Relaxed structures from a DFT study of NH2 adsorbed on Mo(321) precovered with 12.6 NH per nm²

They can include metastable forms and reference structures, such as a clean host or a free molecule. Learned potentials proposed many of the starting structures, and made any amorphous part.

A slab (H16Mo66N15), relaxed in rev-vdW-DF2 with the first 30 atoms held:
97
Lattice="9.9571 0 0 -1.9914 11.1768 0 0 0 25" pbc="T T F"
Mo 0 0 6
Mo 7.966 1.863 6
Mo 5.974 3.726 6
Mo 3.983 5.588 6
Mo 1.991 7.451 6
Mo 0 9.314 6
Mo 2.987 0.532 6.841
Mo 0.996 2.395 6.841
Mo 8.961 4.258 6.841
Mo 6.97 6.121 6.841
Mo 4.978 7.983 6.841
Mo 2.987 9.846 6.841
Mo 5.974 1.065 7.683
Mo 3.983 2.927 7.683
Mo 1.991 4.79 7.683
Mo 0 6.653 7.683
Mo 7.966 8.516 7.683
Mo 5.974 10.379 7.683
Mo 8.961 1.597 8.525
Mo 6.97 3.46 8.525
Mo 4.978 5.322 8.525
Mo 2.987 7.185 8.525
Mo 0.996 9.048 8.525
Mo -0.996 10.911 8.525
Mo 3.983 0.266 9.366
Mo 1.991 2.129 9.366
Mo 0 3.992 9.366
Mo 7.966 5.854 9.366
Mo 5.974 7.717 9.366
Mo 3.983 9.58 9.366
Mo 6.968 0.806 10.192
Mo 4.973 2.671 10.192
Mo 2.974 4.535 10.194
Mo 0.979 6.4 10.19
Mo -1.009 8.266 10.18
Mo 6.962 10.135 10.181
Mo 0.007 1.327 11.046
Mo 5.97 5.045 11.047
Mo 3.97 6.903 11.043
Mo 1.992 8.759 11.044
Mo 0.012 10.633 11.04
Mo 7.965 3.193 11.053
Mo 4.997 0.014 11.908
Mo 2.99 1.885 11.916
Mo 0.995 3.759 11.922
Mo -0.997 5.612 11.9
Mo 6.967 7.486 11.901
Mo 4.987 9.331 11.91
Mo 8.075 0.529 12.779
Mo 6.076 2.372 12.767
Mo 4.062 4.22 12.803
Mo 2.065 6.073 12.826
Mo 0.064 7.92 12.806
Mo 8.062 9.836 12.778
Mo 1.026 1.201 13.629
Mo 8.982 3.032 13.64
Mo 6.975 4.913 13.647
Mo 4.947 6.748 13.618
Mo 2.938 8.599 13.623
Mo 0.949 10.432 13.613
N 7.145 1.517 14.34
N 5.306 3.513 14.275
N 3.273 5.339 14.329
N 1.245 7.204 14.345
N -0.714 9.092 14.286
N 7.146 10.823 14.339
Mo 5.732 9.288 14.361
Mo 3.714 11.168 14.379
Mo 3.765 1.796 14.456
Mo -0.26 5.614 14.54
Mo 7.696 7.459 14.495
Mo 1.814 3.701 14.562
N 2.315 0.496 15.093
N 0.325 2.387 15.127
N 8.267 4.248 15.127
N 6.253 6.148 15.113
N 4.312 8.03 15.094
N 2.321 9.876 15.107
H 9.389 0.013 15.268
H 7.349 1.914 15.268
H 5.261 3.627 15.297
H 3.489 5.544 15.312
H 1.317 7.519 15.32
H -0.637 9.19 15.308
N 3.108 2.943 15.936
N -1.098 6.854 15.964
H 2.089 0.342 16.083
H 0.106 2.161 16.108
H 8.036 4.047 16.11
N 0.982 4.865 16.125
H 6.031 5.935 16.093
H 4.101 7.87 16.085
H 2.077 9.717 16.091
H 1.585 5.552 16.588
H 8.51 6.458 16.847
H 2.779 2.644 16.863
H 0.485 4.358 16.864

A slab (H16Mo66N15), relaxed in rev-vdW-DF2 with the first 30 atoms held:
97
Lattice="9.9571 0 0 -1.9914 11.1768 0 0 0 25" pbc="T T F"
Mo 0 0 6
Mo 7.966 1.863 6
Mo 5.974 3.726 6
Mo 3.983 5.588 6
Mo 1.991 7.451 6
Mo 0 9.314 6
Mo 2.987 0.532 6.841
Mo 0.996 2.395 6.841
Mo 8.961 4.258 6.841
Mo 6.97 6.121 6.841
Mo 4.978 7.983 6.841
Mo 2.987 9.846 6.841
Mo 5.974 1.065 7.683
Mo 3.983 2.927 7.683
Mo 1.991 4.79 7.683
Mo 0 6.653 7.683
Mo 7.966 8.516 7.683
Mo 5.974 10.379 7.683
Mo 8.961 1.597 8.525
Mo 6.97 3.46 8.525
Mo 4.978 5.322 8.525
Mo 2.987 7.185 8.525
Mo 0.996 9.048 8.525
Mo -0.996 10.911 8.525
Mo 3.983 0.266 9.366
Mo 1.991 2.129 9.366
Mo 0 3.992 9.366
Mo 7.966 5.854 9.366
Mo 5.974 7.717 9.366
Mo 3.983 9.58 9.366
Mo 6.964 0.819 10.176
Mo 4.97 2.676 10.191
Mo 2.975 4.548 10.203
Mo 0.975 6.4 10.204
Mo -1.013 8.253 10.181
Mo 6.955 10.126 10.173
Mo 0.01 1.323 11.047
Mo 0.007 10.626 11.014
Mo 7.964 3.205 11.056
Mo 5.973 5.057 11.058
Mo 3.961 6.913 11.075
Mo 1.98 8.764 11.057
Mo 4.996 0.018 11.872
Mo 2.988 1.908 11.893
Mo 1 3.769 11.924
Mo -0.978 5.618 11.905
Mo 6.953 7.483 11.935
Mo 4.967 9.344 11.898
Mo 8.062 0.511 12.746
Mo 6.073 2.389 12.768
Mo 4.087 4.21 12.821
Mo 0.068 7.917 12.837
Mo 8.023 9.763 12.774
Mo 2.078 6.066 12.855
Mo 0.961 1.132 13.516
Mo 8.962 3.013 13.623
Mo 0.882 10.492 13.551
Mo 6.986 4.932 13.65
Mo 4.95 6.818 13.651
Mo 2.9 8.658 13.665
N 7.242 10.916 14.247
N 7.196 1.552 14.304
N 5.445 3.638 14.258
N 1.311 7.261 14.349
N -0.644 9.191 14.295
Mo 3.776 11.166 14.327
Mo 3.745 1.636 14.364
N 3.239 5.259 14.363
Mo 1.833 3.576 14.543
Mo 5.723 9.324 14.498
Mo -0.236 5.579 14.561
Mo 7.728 7.473 14.638
N 0.326 2.285 15.072
N 8.278 4.223 15.114
N 6.259 6.147 15.12
N 4.228 8.047 15.135
N 2.236 10.093 15.125
H 7.433 11.088 15.243
H 7.376 1.865 15.268
H 5.23 3.538 15.261
H 3.49 5.56 15.314
H -0.716 9.255 15.322
H 1.262 7.451 15.359
N 3.064 2.631 15.881
H 0.088 2.02 16.037
N -0.998 6.767 15.981
N 6.867 8.723 16.001
H 8.039 4.033 16.097
N 1.015 4.745 16.122
H 6.017 5.914 16.091
H 4.052 7.827 16.124
H 2.035 9.877 16.107
H 1.645 5.395 16.601
H 0.494 4.244 16.848
H 2.862 2.408 16.862
H 6.528 8.412 16.921
H -1.022 6.726 17.005

A slab (H16Mo66N15), relaxed in rev-vdW-DF2 with the first 30 atoms held:
97
Lattice="9.9571 0 0 -1.9914 11.1768 0 0 0 25" pbc="T T F"
Mo 0 0 6
Mo 7.966 1.863 6
Mo 5.974 3.726 6
Mo 3.983 5.588 6
Mo 1.991 7.451 6
Mo 0 9.314 6
Mo 2.987 0.532 6.841
Mo 0.996 2.395 6.841
Mo 8.961 4.258 6.841
Mo 6.97 6.121 6.841
Mo 4.978 7.983 6.841
Mo 2.987 9.846 6.841
Mo 5.974 1.065 7.683
Mo 3.983 2.927 7.683
Mo 1.991 4.79 7.683
Mo 0 6.653 7.683
Mo 7.966 8.516 7.683
Mo 5.974 10.379 7.683
Mo 8.961 1.597 8.525
Mo 6.97 3.46 8.525
Mo 4.978 5.322 8.525
Mo 2.987 7.185 8.525
Mo 0.996 9.048 8.525
Mo -0.996 10.911 8.525
Mo 3.983 0.266 9.366
Mo 1.991 2.129 9.366
Mo 0 3.992 9.366
Mo 7.966 5.854 9.366
Mo 5.974 7.717 9.366
Mo 3.983 9.58 9.366
Mo 6.963 0.802 10.173
Mo 4.979 2.675 10.21
Mo 2.981 4.534 10.196
Mo 0.982 6.4 10.189
Mo -1.013 8.265 10.182
Mo 6.949 10.136 10.193
Mo -0.009 1.324 11.047
Mo 7.969 3.212 11.036
Mo 5.979 5.058 11.042
Mo 3.979 6.914 11.048
Mo 1.991 8.765 11.049
Mo -0.013 10.637 11.031
Mo 4.965 0.011 11.884
Mo 2.979 1.881 11.919
Mo 1.003 3.763 11.923
Mo -0.991 5.625 11.891
Mo 6.967 7.487 11.898
Mo 4.984 9.354 11.913
Mo 6.076 2.296 12.722
Mo 7.988 0.599 12.777
Mo 4.088 4.21 12.802
Mo 2.093 6.071 12.818
Mo 0.055 7.932 12.8
Mo 8.024 9.845 12.79
Mo 0.98 1.178 13.627
Mo 9.032 3.055 13.581
Mo 6.978 4.851 13.63
Mo 4.971 6.746 13.615
Mo 2.976 8.623 13.621
Mo 0.935 10.43 13.594
N 5.373 3.465 14.271
N 3.324 5.356 14.317
N 1.246 7.192 14.323
N -0.736 9.091 14.288
N 7.179 10.985 14.307
Mo 3.819 1.771 14.44
Mo 5.757 9.346 14.43
Mo -0.243 5.605 14.53
Mo 7.714 7.447 14.483
Mo 3.702 11.11 14.545
Mo 1.862 3.696 14.556
N 2.32 0.505 15.064
N 0.341 2.413 15.099
N 8.299 4.217 15.095
N 6.275 6.122 15.093
N 4.34 8.011 15.083
N 2.212 9.816 15.09
H 9.295 0.044 15.301
H 5.291 3.582 15.291
H 3.508 5.522 15.315
H 1.355 7.532 15.288
H -0.629 9.21 15.304
N 3.14 2.937 15.918
N 4.946 10.654 15.899
N -1.088 6.831 15.957
H 2.11 0.349 16.057
H 0.062 2.208 16.068
H 8.053 3.935 16.052
N 1.019 4.868 16.109
H 6.053 5.924 16.077
H 4.127 7.872 16.078
H 2.003 9.659 16.083
H 1.605 5.569 16.573
H 0.521 4.362 16.848
H 8.511 6.419 16.828
H 2.866 2.678 16.873
H 5.064 10.685 16.917

A slab (H16Mo66N15), relaxed in rev-vdW-DF2 with the first 30 atoms held:
97
Lattice="9.9571 0 0 -1.9914 11.1768 0 0 0 25" pbc="T T F"
Mo 0 0 6
Mo 7.966 1.863 6
Mo 5.974 3.726 6
Mo 3.983 5.588 6
Mo 1.991 7.451 6
Mo 0 9.314 6
Mo 2.987 0.532 6.841
Mo 0.996 2.395 6.841
Mo 8.961 4.258 6.841
Mo 6.97 6.121 6.841
Mo 4.978 7.983 6.841
Mo 2.987 9.846 6.841
Mo 5.974 1.065 7.683
Mo 3.983 2.927 7.683
Mo 1.991 4.79 7.683
Mo 0 6.653 7.683
Mo 7.966 8.516 7.683
Mo 5.974 10.379 7.683
Mo 8.961 1.597 8.525
Mo 6.97 3.46 8.525
Mo 4.978 5.322 8.525
Mo 2.987 7.185 8.525
Mo 0.996 9.048 8.525
Mo -0.996 10.911 8.525
Mo 3.983 0.266 9.366
Mo 1.991 2.129 9.366
Mo 0 3.992 9.366
Mo 7.966 5.854 9.366
Mo 5.974 7.717 9.366
Mo 3.983 9.58 9.366
Mo 6.956 0.819 10.187
Mo 4.971 2.67 10.192
Mo 2.978 4.54 10.18
Mo 0.984 6.398 10.185
Mo -1.012 8.265 10.186
Mo 6.955 10.124 10.19
Mo -0.001 1.325 11.038
Mo 7.964 3.183 11.05
Mo 5.973 5.049 11.045
Mo 3.984 6.91 11.049
Mo 1.989 8.778 11.042
Mo -0.001 10.633 11.048
Mo 4.979 0.022 11.923
Mo 2.992 1.888 11.893
Mo 1.003 3.743 11.903
Mo -0.993 5.619 11.904
Mo 6.971 7.469 11.911
Mo 4.976 9.354 11.911
Mo 8.05 0.524 12.795
Mo 6.051 2.357 12.809
Mo 4.069 4.219 12.785
Mo 2.07 6.078 12.787
Mo 0.089 7.953 12.787
Mo 8.035 9.804 12.79
Mo 0.964 1.144 13.623
Mo 9.006 3.088 13.619
Mo 6.963 4.87 13.617
Mo 4.967 6.773 13.639
Mo 2.955 8.607 13.622
Mo 0.967 10.496 13.635
N 5.165 3.419 14.346
N 3.27 5.348 14.298
N 1.288 7.22 14.289
N -0.728 9.063 14.303
N 7.257 10.956 14.288
N 7.151 1.508 14.364
Mo 3.686 1.894 14.48
Mo 1.773 3.709 14.463
Mo -0.236 5.61 14.518
Mo 7.737 7.427 14.455
Mo 5.722 9.323 14.505
Mo 3.762 11.132 14.453
N 2.282 0.556 15.128
N 0.33 2.398 15.097
N 8.275 4.285 15.114
N 6.294 6.109 15.094
N 4.273 8.007 15.115
N 2.302 9.849 15.103
H 7.46 1.915 15.257
H 5.378 3.826 15.269
H 3.287 5.547 15.308
H 1.399 7.34 15.305
H -0.705 9.264 15.312
H 7.357 11.055 15.309
N 1.009 4.915 15.932
N 6.963 8.635 15.92
H 2.028 0.347 16.101
N 4.963 1.158 16.079
H 0.103 2.227 16.084
H 8.062 4.084 16.1
H 6.088 5.954 16.089
H 4.042 7.8 16.094
H 2.073 9.634 16.081
H 5.604 1.825 16.52
H 4.482 0.65 16.825
H 0.618 4.505 16.791
H 6.574 8.224 16.779
